Simulation summary

[RPBE//rev-vdW-DF2] CF adsorbed on Ir(211) (remark: the same calculation in rev-vdW-DF2 missed its lab check): formation energy relative to CH4(g), HF(g) and H2(g) = 1.55 eV
[RPBE//rev-vdW-DF2] CH2C(CH2)NH2 on Ni-terminated delta-Ni2Si(100) (axes b < a < c) (remark: the same calculation in rev-vdW-DF2 missed its lab check): formation energy relative to CH4(g), NH3(g) and H2(g) = 3.34 eV
[HSE06] Cl interstitial in low-density amorphous InGaZnO4 (5.53 g/cm³), at a site where it rests at charge -1 as a chloride ion, with Cl bonded to Ga at 2.45 Å, In at 2.65 Å, In at 2.98 Å, Fermi level at the conduction band minimum, against ½Cl2 (remark: a learned potential made the glass; not checked against measurements; one site in one model): energy required to form the defect in charge state -1 = -1.32 eV
[r²SCAN+rVV10//rev-vdW-DF2] N adsorbed on the Co/Si-terminated CoSi(100) surface with 15.4 preadsorbed Si atoms per nm², 1.17 nm² cell (remark: the same calculation in rev-vdW-DF2 missed its lab check on clean surfaces; the surface itself rearranges; the slab's lower magnetic state isn't used): formation energy referenced to gas-phase NH3 and H2 = -0.63 eV
[HISS] interstitial O in amorphous In-Ga oxide (In:Ga = 3:1), at a site where it rests at charge 0 as a peroxide ion, with O bonded to In at 2.23 Å, In at 2.24 Å, and O bonded to In at 2.07 Å, In at 2.17 Å, Fermi level at the conduction band minimum, against ½O2 (remark: a learned potential made the glass; not checked against measurements, and a related check on crystals missed; one site in one model): energy required to form the defect in charge state 0 = 0.77 eV, energy required to form the defect in charge state -2 = -1.74 eV
[RPBE//rev-vdW-DF2] Al(iPr2AMD)(CH3) adsorbed on CoAl(110) with mixed Al–Co termination, iPr-amd: N,N'-diisopropylacetamidinate (remark: the same calculation in rev-vdW-DF2 missed its lab check; some starts fell apart, so it may be short-lived): ΔE_f [Al(s), CH4(g), NH3(g), H2(g) reference] = 7.90 eV
[RPBE//rev-vdW-DF2] cyclo-C(CH2CH2)CHCHCHCH adsorbed on Ru(10-11) (remark: the same calculation in rev-vdW-DF2 missed its lab check): formation energy referenced to gas-phase CH4 and H2 = 7.51 eV
[HSE06] oxygen vacancy near the SiO2/Si(001) interface, 3.9 Å into the amorphous SiO2 from interface 2, at a site bonded to 2 Si, Fermi level at the VBM of Si, against O2 molecules (remark: one site in one model; not checked against measurements): formation energy of the 0 charge state = 5.52 eV
[RPBE//rev-vdW-DF2] BN adsorption on Si-terminated MnP-type RhSi(011), axes ordered b < a < c (remark: the same calculation in rev-vdW-DF2 missed its lab check): formation energy relative to BH3(g), NH3(g) and H2(g) = 0.13 eV
[RPBE//rev-vdW-DF2] AlHF on the Al/Ni-terminated (110) surface of NiAl (remark: the same calculation in rev-vdW-DF2 missed its lab check): reaction energy for formation from Al(s) and HF(g) = -1.88 eV
[DD-PBE0] self-trapped holes (a peroxide at charge +2) in amorphous In-Ga oxide (In:Ga = 1:1), on atoms within a few Å of an O site at the top of the valence band, originally bonded to In at 2.00 Å, In at 2.04 Å, Fermi level at the conduction band minimum, against the perfect film (remark: a learned potential made the glass; not checked against measurements, and a related check on crystals missed; one site in one model; includes a lasting rearrangement of the glass): energy required to form the defect in charge state +2 = 3.84 eV
[rev-vdW-DF2] cyclo-CH2CH2CH2CH2CH adsorbed on Cu(111) (remark: this method missed its lab check): formation energy referenced to gas-phase CH4 and H2 = 4.17 eV